Task: estimate the DFT (PBEsol) result for TiGeSi(001) (space group C2/c) (10.8 Å slab).
Answer: γ_surf 1.92 J/m²

Task: estimate the DFT (PBE) result for the (100) surface of IrPtSi2 (space group Pmn21) (5.3 Å film) (remark: doubtful: it includes the strain energy of another functional's geometry).
Answer: γ_surf 1.94 J/m²

Task: estimate the r2SCAN meta-GGA result for AlGa2As3(11-20) (space group P3m1) (10.0 Å slab).
Answer: γ_surf 0.77 J/m²

Task: estimate the revPBE result for the (111) facet of awaruite (Ni3Fe) (10.2 Å slab) (remark: doubtful: it includes the strain energy of another functional's geometry).
Answer: γ_surf 1.82 J/m²

Task: estimate the AM05 result for InGaP2(11-20) (space group P3m1) (8.1 Å slab) (remark: doubtful: it includes the strain energy of another functional's geometry).
Answer: γ_surf 0.57 J/m²

Task: estimate the r2SCAN meta-GGA result for In3AsSb2(010) (space group Imm2) (20.3 Å slab).
Answer: γ_surf 0.45 J/m²

Q: What does DFT (PBE) give for the (11-20) surface of Li2TaNbO6 (space group R-3) (7.8 Å film)?
A: The γ_surf is 1.12 J/m².

Task: estimate the revPBE+D3(BJ) result for HInO2(100) (space group Pmn21) (4.9 Å slab) (remark: doubtful: it includes the strain energy of another functional's geometry).
Answer: γ_surf 1.59 J/m²